Simulation summary

| crystal | space group | functional | colour CIELAB (L*) | colour CIELAB (a*) | colour CIELAB (b*) | colour CIELAB (C*) |
|---|---|---|---|---|---|---|
| Nb3W5 | Im-3m | r2SCAN meta-GGA | 79 | 2 | 2 | 3 |
| Zr5Ga2Bi | I4/mcm, No. 140 | r2SCAN meta-GGA | 71 | 2 | 1 | 2 |